r²SCAN gives AuZr₁₅O₃₂ [I-42m, No. 121] a largest atomic magnetic moment of 0.99 μB, a volume magnetization μ_0M of 0.00 T and an energy of the lowest non-ferromagnetic order relative to the ferromagnetic state of -6 meV per magnetic atom.
HSE06+D3 predicts that DyWO₄ [P2/c, No. 13] (remark: 4f moments left out) has a largest atomic magnetic moment of 0.36 μB, a volume magnetization μ_0M of 0.00 T and an energy of the lowest non-ferromagnetic order relative to the ferromagnetic state of -9 meV per magnetic atom.
r²SCAN predicts that TaNi₂Ru [P4/mmm, No. 123] (remark: the magnetic order is undecided) has a largest atomic magnetic moment of 0.27 μB, a volume magnetization μ_0M of 0.12 T, a modulus of the electron spin polarization P(E_F) of 55 % and an energy of the lowest non-ferromagnetic order relative to the ferromagnetic state of 4 meV per magnetic atom.
r²SCAN+U gives Li4MnW3O12 [P1] a largest atomic magnetic moment of 4.09 μB, a volume magnetization μ_0M of 0.00 T and an energy of the lowest non-ferromagnetic order relative to the ferromagnetic state of -4 meV per magnetic atom.